the aqueous cleavage of the Si-N bond of Si(NH2)2F-NHSiH3 (a cluster model of silicon nitride) by HF, 6 further explicit waters, etchant at 1 mol/L, an alternative to the lowest path found, associative path | LC-ωPBE-D3(BJ)/SMD//B3LYP-D4 (remark: this method missed its lab check; ωB97M-V's Si-N barriers are far below those from measured etch rates) | ΔG‡(25 °C, largest rise from reactants or any earlier minimum) 60.2 kJ mol⁻¹
Si–N bond rupture upon H$_{3}$PO$_{4}$ attack on the silicon nitride model compound Si(NH$_{2}$)(OH)$_{2}$-N(SiH$_{3}$)$_{2}$ in aqueous media, 3 further explicit waters, etchant at 1 mol/L, associative path | r2SCAN-D4/SMD//B3LYP-D4 (remark: this method missed its lab check; probably overstates the barrier, as another protonated group would leave first; ωB97M-V's Si-N barriers are far below those from measured etch rates) | ΔG‡(25 °C, largest rise from reactants or any earlier minimum) 36.0 kJ mol⁻¹ | log₁₀(k$_{TST}$/s⁻¹) per bond (25 °C, [etchant] = 1 M) 6.5
F⁻-assisted reaction Si(OH)$_{3}$-OSiH$_{3}$ + H2O (aq, Si-O cleavage, SiO$_{2}$ cluster model), 3 further explicit waters, etchant at 1 mol/L, associative path | ωB97M-V/C-PCM//B3LYP-D4 (remark: this method missed its lab check) | ΔG‡(25 °C, largest rise from reactants or any earlier minimum) 65.9 kJ mol⁻¹ | log₁₀(k$_{TST}$/s⁻¹) per bond (25 °C, [etchant] = 1 M) 1.3
Si–N bond cleavage by aqueous HF$_{2}$⁻ in the silicon nitride cluster model Si(NH$_{2}$)$_{2}$F-NHSiH$_{3}$, 1 further explicit water, etchant at 1 mol/L, an alternative to the lowest path found, associative path | LC-ωPBE-D3(BJ)/SMD//B3LYP-D4 (remark: this method missed its lab check; with so few waters the separated reactants lie too high, so the etchant seems too reactive; ωB97M-V's Si-N barriers are far below those from measured etch rates) | ΔG‡(25 °C, largest rise from reactants or any earlier minimum) 50.1 kJ mol⁻¹
the aqueous cleavage of the Ta-O bond of TaO(OH)2-OTaO(OH)2 (a cluster model of Ta2O5) by NH2OH (by its O), 3 further explicit waters, etchant at 1 mol/L, a path on which the metal first binds the new group | ωB97M-V/SMD//B3LYP-D4 (remark: this method missed its lab check; the metal has fewer neighbors than in many solids, so may react far more easily than its film; the metal may hold too few waters; ωB97M-V's barriers on metals are below measured ones; forms with a further bridge, which can be much lower, were left out) | ΔG‡(25 °C, largest rise from reactants or any earlier minimum) 53.1 kJ mol⁻¹ | log₁₀(k$_{TST}$/s⁻¹) per bond (25 °C, [etchant] = 1 M) 3.5
aqueous cleavage of the Si-O bond of Si-OH at a corner of the cube Si8O12, whose other corners bear H (a cluster model of SiO2) by HF with H3O⁺, 3 further explicit waters, etchant at 1 mol/L, its parts already together, associative path | LC-ωPBE-D3(BJ)/SMD//B3LYP-D4 (remark: this method missed its lab check) | ΔG‡(25 °C, largest rise from reactants or any earlier minimum) 71.5 kJ mol⁻¹ | common logarithm of the transition-state theory (TST) rate per bond per second with 1 molar pre-associated etchant at 25 °C 0.3
aqueous cleavage of the B-O bond of B(OH)2-OSi(OH)3 (a cluster model of borosilicate glass) by HF with H3PO4, 3 further explicit waters, etchant at 1 mol/L, its parts already together, an alternative to the lowest path found, associative path | LC-ωPBE-D3(BJ)/SMD//B3LYP-D4 (remark: this method missed its lab check) | ΔG‡(25 °C, largest rise from reactants or any earlier minimum) 64.4 kJ mol⁻¹
oxidative attack of H$_{2}$O$_{2}$ on the Si–Ge bond of the SiH$_{2}$(GeH$_{3}$)–GeH$_{3}$ cluster model of SiGe in water, 3 further explicit waters, etchant at 1 mol/L, an alternative to the lowest path found, one-step oxidation | r2SCAN-D4/SMD//B3LYP-D4 (remark: this method missed its lab check; ωB97M-V's barriers for Ge and SiGe are far above those from measured etch rates) | ΔG‡(25 °C, largest rise from reactants or any earlier minimum) 92.7 kJ mol⁻¹
aqueous reaction HfF$_{3}$-OSi(OH)$_{3}$ + HCl (Hf–O cleavage, Hf silicate cluster model), 3 further explicit waters, etchant at 1 mol/L, its parts already together, an alternative to the lowest path found, a path on which the metal first binds the new group | ωB97M-V/SMD//B3LYP-D4 (remark: this method missed its lab check; the metal has fewer neighbors than in many solids, so may react far more easily than its film; the metal may hold too few waters; ωB97M-V's barriers on metals are below measured ones; forms with a further bridge, which can be much lower, were left out) | ΔG‡(25 °C, largest rise from reactants or any earlier minimum) 39.8 kJ mol⁻¹
Ga–O scission in Ga$_{2}$O$_{3}$ by NH$_{2}$OH(aq) (attacking atom: O, cluster model: Ga(OH)$_{2}$(H$_{2}$O)-OGa(OH)$_{2}$(H$_{2}$O)), 3 further explicit waters, etchant at 1 mol/L, a path on which the metal first binds the new group | r2SCAN-D4/SMD//B3LYP-D4 (remark: this method missed its lab check; the metal has fewer neighbors than in many solids, so may react far more easily than its film; the metal may hold too few waters; ωB97M-V's barriers on metals are below measured ones; forms with a further bridge, which can be much lower, were left out) | ΔG‡(25 °C, largest rise from reactants or any earlier minimum) 27.6 kJ mol⁻¹ | log₁₀(k$_{TST}$/s⁻¹) per bond (25 °C, [etchant] = 1 M) 8.0
the aqueous cleavage of the Si-O bond of Si(OSiH3)2(CH3)-OSiH3 (a cluster model of a low-k organosilicate) by HF with HCl, 3 further explicit waters, etchant at 1 mol/L, its parts already together, an alternative to the lowest path found, associative path | PBE0-D3(BJ)/SMD//B3LYP-D4 (remark: this method missed its lab check) | ΔG‡(25 °C, largest rise from reactants or any earlier minimum) 89.4 kJ mol⁻¹
the aqueous cleavage of the Si-Ge bond of SiH2(GeH3)-GeH3 (a cluster model of SiGe) by F⁻ with NH4⁺, 3 further explicit waters, etchant at 1 mol/L, its parts already together, direct path with no adduct | ωB97M-V/C-PCM//B3LYP-D4 (remark: this method missed its lab check; rough, as its top isn't a saddle; a lower path may exist; ωB97M-V's barriers for Ge and SiGe are far above those from measured etch rates) | ΔG‡(25 °C, largest rise from reactants or any earlier minimum) 99.3 kJ mol⁻¹ | common logarithm of the transition-state theory (TST) rate per bond per second with 1 molar pre-associated etchant at 25 °C -4.6